Computed values

Within r²SCAN with HSE06 band edges, a nitrogen atom occupying an oxygen lattice site in zinkosite (ZnSO4) (site 4c at 0.35 0.25 0.45, in the growth that favours it most) (remark: By its imaginary polar vibration the perfect crystal would distort at 0 K, and these numbers are for the undistorted form) is found to have a defect formation enthalpy with the Fermi energy at midgap of 2.58 eV.
Within r²SCAN with HSE06 band edges, a samarium atom occupying a strontium lattice site in β-Sr2SiO4 (site 4e at 0.03 0.0 0.3, in the growth that favours it most) (remark: further charges may be stable) is found to have a defect formation enthalpy with the Fermi energy at midgap of -0.87 eV.
Within r²SCAN+rVV10 with HSE06 band edges, Fe on Bi's site in Bi2TeS2 (R3m) (site 3a at 0 0 0, in the growth that favours it most) is found to have a defect formation enthalpy with the Fermi energy at midgap of 1.11 eV.
An arsenic atom occupying a germanium lattice site in BaSi2-type BaGe2 (site 4c at 0.2 0.25 0.46, in the growth that favours it most) was studied in r²SCAN with HSE06 band edges (remark: further charges may be stable), where its defect formation enthalpy with the Fermi energy at midgap equals 0.43 eV.